First-principles data

At the DFT-HSE06 level, an added P atom (bonded to 1 O at 1.66 Å and 2 Si at 2.32 to 2.33 Å; 0.4 Å into the Si from the interface) at a Si dangling bond (backed by two Si and one O) with P in place of the Si (charge 0; 0.4 Å into the Si from the interface) in a stack of Si(001) with an overlayer of HfO2 (remark: one small model of the interface) shows a ground-state intrinsic atomic orbital charge q_IAO of P of 0.34 e.
According to DFT-HSE06, an added P atom (bonded to 3 C at 1.80 to 1.82 Å; 0.9 Å into the 4H-SiC from the interface at the Si face (0001) of 4H-SiC) at a Si dangling bond (backed by three C) with P in place of the Si (charge +1; spin moment 1 μB; 0.9 Å into the 4H-SiC from the interface at the Si face (0001) of 4H-SiC) in a stack of SiO2 on the (0001) and (000-1) surfaces of 4H-SiC (remark: one small model of the interface) has a ground-state intrinsic atomic orbital charge q_IAO of P of 0.97 e.